DFT results

PET-MAD-S 1.6 (machine-learned potential) run on In3BAs3Sb (Pmm2) finished: ΔH_f = -0.1 eV atom⁻¹
DFT-r2SCAN run on ZrTaWMo (Pm) finished: ΔH_f = 0.1 eV atom⁻¹
MACE-MPA-0 (machine-learned potential) run on Cs₂KNaOI₂ (Immm) finished: ΔH_f = -1.4 eV atom⁻¹
SevenNet-0 (machine-learned potential) run on LaRhCo₂ (R3̄m) finished: ΔH_f = -0.2 eV atom⁻¹